Calculated properties

r2SCAN meta-GGA predicts that the (100) surface of Cd4FeOSe4 in I-4 (18.1 Å film) has an average nearest-neighbor distance ⟨dNN⟩ of 2.323 Å, a slab thickness between the outermost nuclei of 17.84 Å and a shortest interatomic distance of 2.059 Å.

optB88-vdW gives ZrSiP2 in P1 a near-Fermi-level density of states (DOS, window half-width ≈ 0.4 eV) of 0.090 states/eV per atom.

r2SCAN+D3(BJ) gives a two-dimensional structure of WMo₂S₅Te in Cm, monoclinic (1L nanosheet) an energy of cleavage of 0.44 J/m2.

r2SCAN meta-GGA predicts that the (001) face of NbPt₂Pd₆ in C2/m, monoclinic (11.8 Å thick film) has a γ_surf of 1.62 J/m2.

PBEsol+DMFT predicts that a neutral iron-site vacancy (V_Fe) in LuFe₂Si₂ in I4/mmm, tetragonal (25-atom host supercell) has a largest local d moment surviving at long times in the paramagnet of 0.487 μB and a maximum instantaneous local moment of a d shell of 1.765 μB.

TM gives the (001) face of BaAu₂SiSe₄ in I222, orthorhombic (12.4 Å thick film) a valence band maximum below the vacuum level of 5.18 eV.

SCAN gives MgCd3Se4 in P-43m a harmonic average of the effective mass of holes over crystal directions of 0.318 m0.

HSE12s gives Cu₂GeTe₃ in Cm, monoclinic a near-Fermi-level density of states (DOS, window half-width ≈ 0.4 eV) of 0.097 states/eV per atom.

r2SCAN+SOC predicts that an indium-for-cadmium substitution (In_Cd) in CdBi₂ in I4₁22, tetragonal (1 of 8 replaced) has a near-Fermi-level density of states (DOS, window half-width ≈ 0.4 eV) of 0.213 states/eV per atom.

AM05 gives the (001) face of ZnVO₃ in Pnma, orthorhombic (7.5 Å thick film) a net magnetization of 0.20 μ_B/atom.

r2SCAN meta-GGA gives Rb substituting for Ba (site 3 of 3) in Ba4Ta2O9 in P63/m (1 in 8) a length of lattice vector a of 6.131 Å, a unit cell dimension c of 16.52 Å, a mean distance between the dopant and its 6 nearest neighbours of 3.034 Å and a volume change per atom of 1.108 %.

DFT (PBEsol) predicts that a ruthenium-for-rhodium substitution (Ru_Rh) in Rh₂Pd in I4/mmm, tetragonal (1 of 18 replaced) has a ΔE_sub of 0.00 eV.

MS-B86bl predicts that P substituting for N (5-fold site) in Nb4N5 in I4/m (1 in 20) has a near-Fermi-level density of states (DOS, window half-width ≈ 0.4 eV) of 0.248 states/eV per atom.

r2SCAN meta-GGA predicts that Hf₂ZrFe in Cmc2₁, orthorhombic has a formation energy of 0.00 eV/atom.

r2SCAN meta-GGA predicts that Sn3PbSi2 in I-4m2 has a near-Fermi-level density of states (DOS, window half-width ≈ 0.4 eV) of 0.096 states/eV per atom.

r2SCAN meta-GGA predicts that KAlS₂ in C2/c, monoclinic has a volume per atom of 26.7 Å3/atom.

DFT (PBEsol) gives the (11-20) surface of ZrAuGa in P-6m2 (6.5 Å film) a γ_surf of 1.83 J/m2.

r2SCAN meta-GGA predicts that Cl substituting for Se (8-fold site) in Pd3Se2 in Cmcm (1 in 12) has a length of lattice vector a of 3.619 Å, a cell length b of 12.23 Å, a unit cell dimension c of 7.810 Å, a mean distance between the dopant and its 8 nearest neighbours of 2.816 Å and a volume change per atom of 0.335 %.

r2SCAN meta-GGA gives a nitrogen-for-boron substitution (N_B) in Mg₂Rh₅AlB₂ in P4/mbm, tetragonal (1 of 8 replaced) a ΔE_sub of 2.65 eV.

PET-OMAD-S (machine-learned potential) predicts that Ca₂AgN in Cmcm, orthorhombic has a bulk elastic modulus of 51 GPa.

DFT (PBEsol) gives a neutral B vacancy (site 3 of 3) in TiTaB3 in Cmcm (50-atom cell) a near-Fermi-level density of states (DOS, window half-width ≈ 0.4 eV) of 0.192 states/eV per atom.

r2SCAN meta-GGA predicts that the (11-20) face of CoNi₃ in P-6m2, hexagonal (6.1 Å thick film) has a near-Fermi-level density of states (DOS, window half-width ≈ 0.2 eV) of 0.997 states/eV per atom, a DOS spin polarization near EF of -72.96 % and a largest single-site spin moment (m_max) of 2.142 μB.

SevenNet-0 (machine-learned potential) predicts that the (100) face of HfNbSn in I4/mmm, tetragonal (6.0 Å thick film) has a γ_surf of 1.73 J/m2.

r2SCAN meta-GGA predicts that a niobium-for-hafnium substitution (Nb_Hf) in Hf₂Zr₇ in P-62m, hexagonal (1 of 6 replaced) has a near-Fermi-level density of states (DOS, window half-width ≈ 0.4 eV) of 1.069 states/eV per atom.